## SiHMe3 adsorbed on Si(100)-(2×1), with one H on each dimer atom, not dissociated, surface concentration 0.85E14 cm-2
r²SCAN+rVV10 results
remark: not checked against measurements
ΔE_ads (negative means binding): -0.30 eV

## surface-bound AlI3 on aluminum-terminated θ-CuAl2(001)
r²SCAN+rVV10//rev-vdW-DF2 results
remark: the same calculation in rev-vdW-DF2 missed its lab check; some starts fell apart, so it may be short-lived
binding energy to the surface (negative if bound): -2.13 eV
formation energy E_f with respect to solid aluminum and gaseous HI and H2: -4.97 eV

## In(EtCp) adsorbed on hydroxylated α-Al2O3(0001), with 15.3 bridging OH per nm², not dissociated, surface concentration 0.73E14 cm-2
rev-vdW-DF2//r²SCAN+rVV10 results
remark: not checked against measurements
ΔE_ads (negative means binding): -0.61 eV

## SiF2 adsorbed on Si-terminated IrSi(011) (axes b < a < c)
RPBE//rev-vdW-DF2 results
remark: the same calculation in rev-vdW-DF2 missed its lab check
binding energy to the surface (negative if bound): -2.31 eV
E_f [HF(g)/SiH4(g)/H2(g) reference]: -3.20 eV

## TMIn adsorbed on the clean Ni(111) surface, not dissociated, surface concentration 1.20E14 cm-2
vdW-DF2 results
remark: the same calculation in r2SCAN+rVV10 missed its lab check; at best metastable, as a reacted form is lower in r2SCAN+rVV10
ΔE_ads (negative means binding): -0.64 eV

## HF adsorbed on bare α-quartz SiO2(0001), closed by siloxane bridges, coverage 0.70 per nm², intact
r²SCAN+rVV10 results
remark: not checked against measurements
ΔE_ads (negative means binding): -0.26 eV

## SiClF3 adsorbed on Si-terminated hexagonal MoSi2(10-11)
r²SCAN+rVV10//rev-vdW-DF2 results
remark: the same calculation in rev-vdW-DF2 missed its lab check
binding energy to the surface (negative if bound): -0.31 eV
ΔE_form (ref. HF(g), SiH4(g), HCl(g), H2(g)): -5.28 eV

## SiH3(NMe2) adsorbed on diamond(100)-(2×1), with one H on each dimer atom, not dissociated, surface concentration 0.99E14 cm-2
HSE06-D3//r²SCAN+rVV10 results
remark: not checked against measurements
ΔE_ads (negative means binding): -0.43 eV

## NF3 on the bare (101) surface of anatase TiO2, not dissociated, surface concentration 0.86E14 cm-2
rev-vdW-DF2//r²SCAN+rVV10 results
remark: not checked against measurements; at best metastable, as a reacted form is lower in r2SCAN+rVV10
ΔE_ads (negative means binding): -0.30 eV

## DMAC (AlMe2Cl) on bare Pd(111), not dissociated, surface concentration 0.95E14 cm-2
r²SCAN+rVV10 results
remark: this method missed its lab check; partly dissociated, with a bond stretched by over 18%; counts from the monomer, though the vapour can be largely dimers
ΔE_ads (negative means binding): -2.26 eV

## c-CH2CH2CH2CH2CH2 on CoAl(110) with mixed Al/Co termination
rev-vdW-DF2 results
remark: this method missed its lab check
binding energy to the surface (negative if bound): -0.53 eV
formation energy referenced to gas-phase CH4 and H2: 2.93 eV

## CO adsorbed on the hydroxylated (10-10) surface of wurtzite ZnO carrying 3.0 terminal OH, 3.0 bridging OH and 3.0 H2O per nm², not dissociated, surface concentration 0.75E14 cm-2
rev-vdW-DF2//r²SCAN+rVV10 results
remark: not checked against measurements; at best metastable, as a reacted form is lower in r2SCAN+rVV10
ΔE_ads (negative means binding): -0.16 eV